First-principles data

r²SCAN+rVV10 gives CdRuBr6 (C2) a density of 4.99 g/cm³ and a cohesive energy of 2.71 eV/atom.
r2SCAN gives Sr2ScOsO6 (I4/m) a density of 6.58 g/cm³, an energy above competing phases of 14 meV/atom and a cohesive energy of 6.06 eV/atom.
r2SCAN gives LiPaO3 (Pmmn) a density of 7.99 g/cm³ and a cohesive energy of 6.66 eV/atom.
r2SCAN predicts that LiLaSi2O6 (C2/c) has a density of 4.18 g/cm³, an energy above competing phases of 64 meV/atom and a cohesive energy of 6.32 eV/atom.
r2SCAN gives ScNi2B2 (Cmmm) a density of 5.83 g/cm³, an energy above competing phases of 360 meV/atom, a cohesive energy of 5.41 eV/atom and a states at Fermi level of 0.50 per eV per atom.
r2SCAN gives RbF (P63/mmc) a density of 3.89 g/cm³, an energy above competing phases of 11 meV/atom and a cohesive energy of 3.67 eV/atom. Measurements on RbF (NaCl structure, Fm-3m) find a cohesive energy of 3.8 eV per atom. Measurements on RbF (rock salt, Fm-3m) find a density of 3.843 g/cm³ (300 K, X-ray density).
r²SCAN+U predicts that CoF3 (I4/m) has a density of 3.63 g/cm³ and an energy above competing phases of 12 meV/atom. Measurements on CoF3 (phase not stated) find a density of 3.88 g/cm³ (hexagonal crystals).
r2SCAN gives Cu2GeSe3 (P1) a density of 5.57 g/cm³, an energy above competing phases of 82 meV/atom, a cohesive energy of 3.43 eV/atom and a states at Fermi level of 0.46 per eV per atom. When Cu2GeSe3 (tetragonal) is measured, the density is 5.57 g/cm³ (directly measured).
r²SCAN+U predicts that Na8Cr7WO16 (P2/m) has a density of 4.95 g/cm³ and an energy above competing phases of 33 meV/atom.
r²SCAN+U predicts that CoO (P63/mmc) has a density of 6.41 g/cm³ and an energy above competing phases of 57 meV/atom. In the lab, CoO (Fm-3m) shows a density of 6.46 g/cm³.
r²SCAN+rVV10 gives LuBi2O4Cl (P4/mmm) a density of 8.92 g/cm³, an energy above competing phases of -66 meV/atom and a cohesive energy of 5.08 eV/atom.
r2SCAN gives Ba2ScHO3 (I4mm) a density of 5.22 g/cm³ and a cohesive energy of 5.50 eV/atom.